Calculated properties

crystal & symmetry & system & theory & remark & result \\
\hline
bare Cu(100) & - & band of the antisymmetric deformation of CH3 bonded to Si (mixed with the antisymmetric deformation of CH3 bonded to N; umbrella of CH3 bonded to N; 7 modes per cell) at the reacting site after the step SiMe3(NMe2) → SiMe3* + NMe2*, 1.0 nm² cell & r2SCAN+rVV10 & not checked against measurements; the product may have lower forms & infrared intensity per cell for polarization perpendicular to the surface 1.4 km/mol \\
m-ZrO$_{2}$ & - & point defect $\mathrm{Pt_{Zr}}$, charge +1, spin 1/2, about C1 symmetry, nucleus: O with 1 Pt at 1.96 Å and 2 Zr at 2.06 to 2.18 Å, 2.71 Å from the atom with the most spin & r2SCAN on HSE06 geometries & - & nuclear quadrupole coupling constant of ¹⁷O -7.46 MHz; Voronoi spin population of the atom 0.041 electrons \\
bare, unpassivated (100) TiN & - & surface N atom (bonded to 5 Ti, and to Zr of the adsorbate; 0.1 Å above the adsorbate-free surface's top heavy atom) beside the adsorbed product of the step Zr(NMe2)4 → Zr(NMe2)3* + NMe2*, adsorption density 0.86 nm⁻² & PBEsol ΔSCF on r2SCAN+rVV10 geometries & its lab check passed, but had no case like this; the program warned about the relaxation's electronic state; the product may have lower forms & E$_{B}$(N 1s) (E$_{F}$ = 0, calibrated to one experimental line) 397.64 eV; nitrogen 1s core-electron binding energy shift (ΔCEBE) from the same level in the substrate 0.20 eV \\
Ti & P6$_{3}$/mmc, No. 194 & Cl hopping between interstitial positions, highest saddle on the diffusion path lying in the (001) plane, nearest neighbours of Cl: 6 Ti, host Ti displaced from lattice positions & r2SCAN & rough, from a coarse k-mesh & relaxation volume ΔV$_{rel}$ 18.3 Å3 \\